Simulation summary

Task: estimate the PET-OMat-S (machine-learned potential) result for trigonal Al₂NP (P3m1, #156).
Answer: ΔE_f -0.7 eV/atom

Q: What does DFT-LDA give for orthorhombic Ru₂NbVO₈ (Immm, #71) (remark: doubtful: it includes the strain energy of another functional's geometry)?
A: The ΔE_f is -2.1 eV/atom.

Task: estimate the r2SCAN meta-GGA result for orthorhombic In₂AlGaP₂As₂ (Fmm2, #42).
Answer: ΔE_f -0.5 eV/atom

Q: What does DFT (PBE) give for HfZrO4 (Pmmn)?
A: The ΔE_f is -3.4 eV/atom.

Task: estimate the DFT (PBEsol) result for HfNbTiGeO8 (P222).
Answer: ΔE_f -2.8 eV/atom

Task: estimate the PET-OMat-S (machine-learned potential) result for Sn3GeTeSe3 (Cm).
Answer: ΔE_f -0.3 eV/atom

Q: What does r2SCAN meta-GGA give for NiCuAl (P3m1) (remark: doubtful: it includes the strain energy of another functional's geometry)?
A: The ΔE_f is -0.2 eV/atom.

Task: estimate the PBE+D3(BJ) result for rhombohedral LaAsI₆ (R3, #146).
Answer: ΔE_f -1.2 eV/atom

Task: estimate the PET-OMat-S+D3(BJ) (machine-learned potential) result for monoclinic Sn₃S₂Se₄ (C2/m, #12).
Answer: ΔE_f -0.4 eV/atom

Task: estimate the optB88-vdW result for orthorhombic TiPdSi₂ (Pmn2₁, #31) (remark: doubtful: it includes the strain energy of another functional's geometry).
Answer: ΔE_f -0.4 eV/atom

Q: What does DFT (PBEsol) give for monoclinic CaMgH₄ (P2₁/m, #11) (remark: doubtful: it includes the strain energy of another functional's geometry)?
A: The ΔE_f is -0.4 eV/atom.

Q: What does r2SCAN meta-GGA give for tetragonal TaPO₅ (P4/nmm, #129)?
A: The ΔE_f is -2.8 eV/atom.

Q: What does r2SCAN meta-GGA give for orthorhombic LaScAl₂O₆ (Imm2, #44)?
A: The ΔE_f is -3.6 eV/atom.

Q: What does r2SCAN meta-GGA give for rhombohedral CdCl₂ (R-3m, #166) (remark: doubtful: it includes the strain energy of another functional's geometry)?
A: The ΔE_f is -1.4 eV/atom.
Measurements on CdCl2 (R-3m) find a formation enthalpy of -389 kJ/mol (298 K).

Task: estimate the DFT (PBE) result for B2 CoAl (Pm-3m) (remark: doubtful: it includes the strain energy of another functional's geometry).
Answer: ΔE_f -0.6 eV/atom
Experiment gives it a formation enthalpy of -26.4 kcal/mol (CsCl type).

Task: estimate the SevenNet-0 (machine-learned potential) result for rhombohedral Ti₃AlO₆ (R3, #146).
Answer: ΔE_f -2.9 eV/atom

Task: estimate the r2SCAN meta-GGA result for rhombohedral Sc₄In₃N₇ (R-3m, #166) (remark: doubtful: it includes the strain energy of another functional's geometry).
Answer: ΔE_f -1.2 eV/atom

Task: estimate the PBEsol+D3(BJ) result for cuprostibite (Cu₂Sb) (remark: doubtful: it includes the strain energy of another functional's geometry).
Answer: ΔE_f 0.1 eV/atom
Measurements on it find a formation enthalpy of -11.7 kJ/mol, or -0.0404 eV/atom (298 K).

Task: estimate the DFT (PBE) result for orthorhombic YRe₂SiC (Cmcm, #63).
Answer: ΔE_f -0.5 eV/atom

Task: estimate the r²SCAN+D3(BJ) result for a sheet of Mo2S3Te (Cm) (1 layer).
Answer: ΔE_f -0.8 eV/atom

Q: What does DFT (PBEsol) give for hexagonal ScRuGe (P-62m, #189) (remark: doubtful: it includes the strain energy of another functional's geometry)?
A: The ΔE_f is -0.8 eV/atom.

Q: What does PW91 give for gamma-Ir₂Zn₁₁ (remark: doubtful: it includes the strain energy of another functional's geometry)?
A: The ΔE_f is -0.2 eV/atom.

Task: estimate the r²SCAN+D3(BJ) result for a freestanding sheet of monoclinic In₅GaSe₆ (Cm, #8) (1-layer-thick film).
Answer: ΔE_f -0.6 eV/atom

Task: estimate the PBE+D3(BJ) result for orthorhombic Bi₂SO₅ (Aem2, #39).
Answer: ΔE_f -1.3 eV/atom

Task: estimate the r2SCAN meta-GGA result for orthorhombic Hf₂ZrTi₂N₅ (Imm2, #44).
Answer: ΔE_f -2.0 eV/atom

Q: What does PET-OMAD-S (machine-learned potential) give for trigonal Si₃Ge₂Sn (P3m1, #156)?
A: The ΔE_f is 0.1 eV/atom.

Q: What does DFT-LDA give for BaCaW2O8 (I-4) (remark: doubtful: it includes the strain energy of another functional's geometry)?
A: The ΔE_f is -3.0 eV/atom.

Task: estimate the DFT (PBEsol) result for monoclinic Hg₄Zn₂SeS₂Te₃ (Pm, #6).
Answer: ΔE_f -0.3 eV/atom

Task: estimate the r2SCAN meta-GGA result for monoclinic HfZr₇C₆N₂ (C2/m, #12).
Answer: ΔE_f -1.4 eV/atom

Q: What does PBE+D3(BJ) give for trigonal In₈As₃PSb₄ (P3m1, #156) (remark: doubtful: it includes the strain energy of another functional's geometry)?
A: The ΔE_f is -0.1 eV/atom.

Q: What does r2SCAN meta-GGA give for In5GaAl4As2Sb8 (C2)?
A: The ΔE_f is -0.3 eV/atom.

Task: estimate the DFT (PBE) result for rhombohedral ScInAl₂O₆ (R3, #146).
Answer: ΔE_f -2.7 eV/atom